Calculated properties

* monoclinic NiRhZn₄ in C2/m: r²SCAN interband ε2 (3 eV) 11, interband ε2 (5 eV) 8.0
* Y2ZrCu4Si4 in Immm: r²SCAN reflectance (450 nm) 51 %, reflectance (550 nm) 50 %, reflectance (633 nm) 47 %, reflectance (650 nm) 47 %
* tetragonal CoRu₄Ir₄ in I4/mmm: r²SCAN magnetisation 0.097 T, spin polarisation at Fermi level -8 %
* orthorhombic FrCuPuTe₃ in Cmcm: r²SCAN+rVV10 hole mass (along c) 0.99 m_e, hole mass (along b) 21 m_e
* monoclinic LaRuSn₂ in P2₁/m: r²SCAN interband ε2 (3 eV) 14, interband ε2 (5 eV) 9.4
* monoclinic BaGa₂SiO₆ in C2/c: r²SCAN gap slope with pressure 16.7 meV/GPa, calculated gap slope with log volume -1.20 eV, calculated least direct gap slope with log volume -1.66 eV, hydrostatic bulk modulus 71.9 GPa
* monoclinic FeGeO₃ in C2/c: r²SCAN+U bulk modulus 106 GPa; vs lab value: FeGeO3 (phase not stated): bulk modulus = 90 GPa
* hexagonal Nb₄SnSiC₂ in P-6m2: r²SCAN interband ε2 (0.5 eV) 38, interband ε2 (0.75 eV) 52, interband ε2 (1 eV) 51, interband ε2 (1.25 eV) 26, interband ε2 (1.5 eV) 23, interband ε2 (2 eV) 23
* ZrNi2Ga2 in P4/nmm: r²SCAN reflectance (450 nm) 40 %, reflectance (550 nm) 46 %, reflectance (633 nm) 52 %, reflectance (650 nm) 53 %
* YMg4Pt2 in P42/mnm: r²SCAN bulk modulus 72 GPa
* hexagonal Ti₃Ni₃Rh in P6₃/m: r²SCAN absorption of a small sphere in water (400 to 700 nm) 9.0 μm²/μm³, absorption of a small sphere in water (700 to 1350 nm) 3.5 μm²/μm³
* triclinic Y₁₁Nb₃O₂₄ in P1: r²SCAN elastic constant (C45) 10.8 GPa, elastic constant (C46) 5.5 GPa, elastic constant (C56) 5.3 GPa
* orthorhombic Cs₂LiVO₄ in Cmc2₁: r²SCAN hole mass (along a) 2.9 m_e, hole mass (along c) 17 m_e
* monoclinic Y₄Ga₅Si₂ in P2/m: r²SCAN field gradient Vzz (Si) -1.84 ×10²¹ V/m², field gradient's asymmetry (Si) 0.41
* cubic ZrTa₃C₄ in Pm-3m: r²SCAN elastic constant (C11) 683 GPa, elastic constant (C12) 125 GPa, elastic constant (C44) 192 GPa
* monoclinic TiNb₂O₆ in C2: r²SCAN+U elastic constant (C46) 0.8 GPa